Calculated properties

Within vdW-DF2, cubic Rh$_{2}$MgS$_{4}$ (Fd$\bar{3}$m, cubic) (at the lattice parameters of MnRh$_{2}$S$_{4}$) is found to have a calculated minimum direct energy gap of 0.904 eV.

Within HSEsol, orthorhombic In$_{2}$O$_{3}$ (Cmc2$_{1}$, orthorhombic) (+3% biaxial strain parallel to (001), zero out-of-plane strain) is found to have a calculated minimum direct energy gap of 2.341 eV. In experiments on unstrained In2O3 (cubic, Ia-3), the band gap is 2.8 eV (direct).

monoclinic Ti$_{2}$AgLi$_{3}$Cs$_{4}$Te$_{8}$ (C2, monoclinic) was studied in GGA-PBEsol, where its calculated minimum direct energy gap equals 1.351 eV.

AlGeTe3 (P-31m) (on the lattice of InGeTe3) was studied in evGW0@r²SCAN, where its calculated minimum direct energy gap equals 1.805 eV.

Within rVV10, triclinic C$_{18}$H$_{16}$N$_{2}$O$_{4}$ (P$\bar{1}$, triclinic) ((100) in-plane biaxial strain of -3%) is found to have a calculated minimum direct energy gap of 2.564 eV.

triclinic Hg$_{3}$Cd$_{3}$Mg$_{2}$Se$_{2}$Te$_{6}$ (P1, triclinic) was studied in HSE, where its calculated minimum direct energy gap equals 0.956 eV.

Within GLLB-SC, triclinic AuAl$_{3}$O$_{6}$ (P$\bar{1}$, triclinic) is found to have a calculated minimum direct energy gap of 3.239 eV.

Within GGA-PBEsol, cubic SnRhZrLi (F$\bar{4}$3m, cubic) is found to have a calculated minimum direct energy gap of 1.857 eV.

Within DSH, triclinic C$_{7}$H$_{7}$ClO$_{4}$ (P$\bar{1}$, triclinic) ((010) in-plane biaxial strain of +4.5%) is found to have a calculated minimum direct energy gap of 5.922 eV.

Within GGA-PBEsol, delafossite CuLaO$_{2}$ (R$\bar{3}$m, rhombohedral) (+1.6% biaxial strain parallel to (10$\bar{1}$0), zero out-of-plane strain) is found to have a calculated minimum direct energy gap of 2.478 eV.

cubic Pb$_{2}$HfMgO$_{6}$ (F$\bar{4}$3m, cubic) was studied in AM05, where its calculated minimum direct energy gap equals 1.377 eV.

Within HSE06+D3(BJ), monoclinic SiTe$_{2}$ (P2$_{1}$/c, monoclinic) is found to have a calculated minimum direct energy gap of 1.904 eV.

Within HSE, Pb2SiS4 (P21/m) is found to have a calculated minimum direct energy gap of 2.601 eV.

Within HSE06+D3(BJ), triclinic C$_{5}$H$_{16}$N$_{2}$O$_{10}$P$_{2}$ (P$\bar{1}$, triclinic) is found to have a calculated minimum direct energy gap of 5.760 eV.

Within LDA, SiSe2 (P-3m1) is found to have a calculated minimum direct energy gap of 1.061 eV.

C8H4N2Se2 (P21/c) (at 0.5 GPa) was studied in MN12-SX, where its calculated minimum direct energy gap equals 3.692 eV.